DFT (LDA) run on Hf₂CN [P1̄], Ti_Hf center (next to 2 C and 4 N), 1 out of 16 (remark: doubtful: it includes the strain energy of another functional's geometry) finished: substitution energy = 0.4 eV
DFT (PBE) run on β-ZrSi [Cmcm], neutral Zr-on-Si antisite, 28-atom cell finished: density of states within about 0.4 eV of the Fermi level = 0.458 states/eV per atom